hydroxylated w-ZnO(0001) with a bridging OH coverage of 5.6 nm⁻², surface Zn atom (bonded to 3 O, and to N of the adsorbate; 1.1 Å below the adsorbate-free surface's top heavy atom) beside the adsorbed product of the step O-In(NMe2)2* + H2O → O-In(NMe2)(OH)* + HNMe2 (earlier: In(NMe2)3 monomer binds at O-H and loses NMe2 as HNMe2), coverage = 0.92/nm2 by PBEsol ΔSCF on r2SCAN+rVV10 geometries (remark: its lab check passed, but had no case like this; the slab has an unscreened polarization field; the slab's own field lowers the top's lines by roughly 0.2 eV against the substrate's; its calibration, in a metal, may not carry over; the product may have lower forms) -> binding energy E_b of the zinc 2p3/2 level with respect to the vacuum level of the surface without adsorbates (calibrated to one measured line) 1024.27 eV
amorphous Al2O3 with 7.2 OH groups/nm², Zn atom (in C2H5Zn; bonded to C, and to 2 O of the surface) of the adsorbed product of the step O-H* + ZnEt2 → O-ZnEt* + C2H6, coverage = 0.90/nm2 by HSE06 ΔSCF on r2SCAN+rVV10 geometries (remark: its lab check passed, but had no case like this; one small patch, and a learned potential made the glass; the surface is metastable, as it has a lower form; its calibration, in a metal, may not carry over; the product may have lower forms) -> binding energy E_b of the zinc 2p3/2 level with respect to the vacuum level of the surface without adsorbates (calibrated to one measured line) 1027.75 eV